DFT results

With r2SCAN, we obtain for ZnTa3N in Cmcm a crystal density of 14.60 g/cc, an energy relative to the most stable decomposition products of 80 meV per atom, an E_coh of 6.65 eV per atom and a DOS(EF) of 0.34 per eV per atom.